| formula | symmetry | case | functional | result |
|---|---|---|---|---|
| NaFePtO4 | Pmc21 | - | Boltzmann equation in r²SCAN+U | coherence fraction κC/κL at 300 K (r2SCAN+U, BTE) 2.95 %; r2SCAN+U average phonon linewidth-to-frequency ratio at 300 K 1.3 % |
| indium gallium nitride (InGa2N3) | P61, no. 169 | - | DFT-HSE06 | calculated smallest valence-to-conduction band separation at the same k-point 2.12 eV |
| SnWO4 | Pnna | (100) surface | r²SCAN+U | surface energy per unit area 0.39 J/m2 |
| Al3BC | P63/mmc | - | DFT-HSE06 | HSE06 Fermi surface complexity factor for electrons 3.8; me* (HSE06, lightest direction) 0.22 m_e; me* (HSE06, heaviest direction) 0.44 m_e; smallest HSE06 direct gap between the first and second conduction bands near the band edge 0.30 eV; assured electron complexity factor (HSE06) 3.8; assured DOS mass md* for electrons from HSE06 0.65 m_e |